Q: What does DFT-r2SCAN give for ScZr2Pd2 (I4/mmm)?
A: The G is 43.2 GPa and the E is 116 GPa.